DFT results

1. bixbyite In2O3 (Ia-3), N on O's site next to a vacancy of O, net spin 1 μB at charge +2 and 0 μB at charge +1, in a metastable form at charge +2: hybrid DFT (HSE06) (remark: one charge is never the lowest (negative U)) (+2/+1) thermodynamic transition level above the valence band edge 0.86 eV, (+2/+1) thermodynamic transition level below the conduction band edge 1.74 eV
2. OH adsorbed on hydroxylated wurtzite ZnO(0001), with 5.6 bridging OH per nm², non-dissociative adsorption, θ = 0.92 nm⁻²: rev-vdW-DF2//r²SCAN+rVV10 (remark: not checked against measurements; a self-trapped state could be lower; the gap nearly closes, so it's sensitive to the cell and method; the slab has an unscreened polarization field; a bond of the surface opens) adsorption energy E_ads (negative = exothermic) -1.94 eV
3. Si_2O≡Si dangling bond near the Si(001)/HfO₂ interface, 0.6 Å into the Si from interface 2, the lower (001) face of Si against HfO2, total charge 0, reaction: among the atoms of Si• + HF, a step that breaks Hf-F and O-Hf and forms Si-F: RPBE (remark: one path at one site in one model; the reactants have a lower arrangement; not checked against measurements) ΔE_IS vs. DB⁰ + HF(g) -0.02 eV
4. amorphous multicomponent oxide with In, Ga and Zn cations in a mole ratio of 1:4:1, Ga atom (with a share of the trapped electrons; neighbours O at 1.93, 1.94 and 1.94 Å; nearest metal Ga at 2.42 Å; 5.1 Å from the defect) at an O vacancy holding one H (charge -1; as H on metal; the missing O was bonded to 2 Ga; nearest metals Ga at 1.9 Å, Ga at 2.3 Å, Zn at 2.6 Å, Ga at 2.9 Å and Zn at 3.0 Å): DFT (r2SCAN) (remark: such values missed their lab check; a learned potential made the glass; metals trap two of the electrons, and in HSE06 such forms are almost never as stable as charge +1; the sign means little, as η is near 1) quadrupole interaction constant C_Q of the ⁷¹Ga nucleus -30.6 MHz, quadrupole asymmetry parameter η 0.97
5. Mo(110)/wz-Al₀.₆₇Sc₀.₃₃N(0001)/Mo(110) heterostructure under short-circuit conditions, 8 cation planes thick, ordered alloy with zigzag chains of the rarer cation, bcc Mo strained to fit the film, abrupt single-domain model, with Pt in place of the metal of the electrode's first plane at its top interface, polarized toward the top interface: RPBE on r²SCAN+rVV10 geometries (remark: the same calculation in HSE06 missed its lab check; an electrode reconstructed) electron barrier Φ_e at the interface with negative bound polarization charge 0.90 eV, E_C − E_F at the interface that the polarisation points towards 1.44 eV, E_F − E_V at the interface that the polarisation points away from 2.12 eV, E_F − E_V at the interface that the polarisation points towards 1.58 eV
6. rhombohedral Sb2Te3 (R-3m), K on Sb's site, in the growth that favours it most, with chemical potentials relative to the elements of -2.08 eV for K and -0.27 eV for Sb: r²SCAN+rVV10 with HSE06 band edges (remark: an unsure finite-size correction; not checked against measurements) formation energy at the VBM for charge state -2 0.66 eV, defect formation energy with E_F halfway between the VBM and CBM 0.23 eV
7. the reaction Rh(cod)(Cp)* → Rh(Cp)* + cod* on Rh(100), cod: 1,5-cyclooctadiene: harmonic transition-state theory on RPBE//rev-vdW-DF2 (remark: a much lower path may exist; DFT didn't follow the whole path) log₁₀ of the forward rate constant k_f (s⁻¹) at 200 °C -16.0, log₁₀ of the forward rate constant k_f (s⁻¹) at 300 °C -10.8, log₁₀ of the forward rate constant k_f (s⁻¹) at 400 °C -7.2, log10 of the reverse rate coefficient in s⁻¹ per surface site at 300 °C, for unit coverages of the reacting species -19.8, log10 of the reaction probability per gas-surface collision at 300 °C -25.9
8. m-ZrO₂, Ga(Zr) defect, charge +2, spin 3/2, about C1 symmetry, nucleus: Ga with 5 O at 1.87 to 2.17 Å, part of the defect, 2.17 Å from the atom with the most spin: PBEsol on HSE06 geometries (remark: a lower, rearranged state exists) C_Q(⁶⁹Ga) -22.8 MHz, spin density integrated over the atom's Voronoi cell -0.008 electrons